{"formula": "Ga-doped polar orthorhombic Hf0.25Zr0.75O2 (Pca2₁) with Ga on 12.5% of cation sites and charge-compensating vacancies on 3.12% of O sites", "case": "stress-free, one quasi-random Zr21Hf7Ga4O62 cell, single domain, axis 1 the long one and 3 along the polarization as counted from fluorite", "xc": "PBEsol", "remark": "not checked against measurements; the polar phase is strongly distorted", "elastic constant C11 [GPa]": 294, "elastic constant C22 [GPa]": 344, "elastic constant C33 [GPa]": 350, "elastic constant C23 [GPa]": 120, "elastic constant C13 [GPa]": 93, "elastic constant C12 [GPa]": 121}